Computed values

compound & space group & case & method & remark & result \\
\hline
NiCuAg3 & Cm & at 4 GPa & EAM (force field) & - & cell volume per atom 14.8 Å3/atom \\
Nb$_3$Se$_2$ & No. 139 & - & SCAN+rVV10 & - & computed energy band gap 0.00 eV \\
Bi$_2$Sb$_2$STe$_5$ & No. 160 & - & rVV10 & doubtful: the gap is so narrow that the bands may be inverted & m$_h$* (harmonic average over directions) 0.153 m_e \\
GeHfO$_4$ & No. 65 & - & PBEsol & - & polycrystalline transverse sound velocity 3.794 km s⁻¹; θ$_D$ from the mean sound velocity 566.3 K \\
zinc blende cadmium sulfide & - & biaxially strained by -0.5% in the (110) plane & PBEsol & - & energy difference ΔE with respect to the unstrained lattice 0.489 meV per atom; average in-plane stress (σ$_{xx}$ + σ$_{yy}$)/2 (tensile > 0) -0.448 GPa \\
SnCoGe & F-43m & - & LDA & - & enthalpy of formation -0.16 eV/atom \\
Ca$_2$RhZn$_3$ & No. 166 & - & PBEsol & - & cell volume per atom 18.1 Å3/atom \\
Hf$_2$ZrSeTe$_5$ & No. 156 & at 6 gigapascals & optB88-vdW & - & cell volume per atom 26.7 Å3/atom \\
MgMoNi$_2$C & No. 123 & - & r²SCAN & - & bulk modulus B 188 GPa \\
ordered Mo$_{0.5}$W$_{0.5}$N$_2$ & No. 25 & - & r²SCAN & - & density 9.797 g/cc; average nearest-neighbour interatomic distance 1.631 Å; average bond length from Mo to its 6 closest atoms 2.095 Å; average bond length from W to its 6 closest atoms 2.080 Å \\
TaVNi$_6$ & No. 65 & - & HSE06 & - & polycrystalline longitudinal elastic wave velocity v$_l$ 5.963 km s⁻¹; polycrystalline transverse sound velocity 3.125 km s⁻¹; θ$_D$ from the mean sound velocity 462.6 K \\
PbCd$_5$Te$_6$ & No. 146 & - & HSE06 & - & lowest zone-center optical phonon frequency (negative if imaginary) 26.47 cm^-1 \\